At the transition-state theory on r2SCAN+rVV10 level, tricarbonyl(trimethylenemethane)ruthenium adsorbed on a full inhibitor layer of butanoic acid (bound by nPrCOOH + OH* → C4H7O2* + H2O; 0.7 per nm²) on methyl-terminated amorphous SiO₂ with residual OH (2.8 Si-CH₃ and 1.4 OH per nm²), a model of SiOCH (1.45 nm² cell, gas at 10 Pa) (remark: not checked against measurements; one patch of a glass that a learned potential made; the slab may have a lower form; with estimated vibrations) shows a log10 of the equilibrium fractional coverage by the intact molecule at 250 °C, ignoring reactions of -9.0.